Computed values

Calculations on In on Si's site at the Si core of the basal 90° Shockley partial in SiC (P63mc) (4H polytype, Burgers vector 1/3⟨1-100⟩, line along ⟨11-20⟩, glide plane (0001), core structure: glide set, with the single-period reconstruction, one defect per 12.3 Å of line) with HSE06 on r²SCAN geometries (remark: the same calculation in r2SCAN missed its lab check in Si; the clean core has a lower form, which was corrected for) yield a dislocation binding energy for a Fermi level 0.76 eV above the valence band maximum, positive if attractive of 1.87 eV and a dislocation binding energy for a Fermi level 2.61 eV above the valence band maximum, positive if attractive of 1.03 eV.

With DFT-r2SCAN, we obtain for W substituting for Si at an undissociated screw dislocation in Si (Fd-3m, No. 227) (Burgers vector 1/2⟨110⟩, line along ⟨110⟩, core structure: glide set, reconstructed with a double period, one defect per 15.4 Å of line) (remark: this method missed its lab check) a dislocation binding energy of the defect with charge 0, positive if attractive of 0.97 eV and a dislocation binding energy of the defect with charge -1, positive if attractive of 1.10 eV.